DFT results

According to HISS, an O vacancy with added N near the interface of amorphous Al2O3 on bixbyite In2O3(001) (2.4 Å into the bixbyite In2O3 from interface 1) (remark: one site in one model; the same calculation in HSE06 missed its lab check) has a (+3/0) charge-transition level measured from the valence-band top of bixbyite In2O3 of 2.07 eV and a (0/-1) charge-transition level measured from the valence-band top of bixbyite In2O3 of 2.50 eV.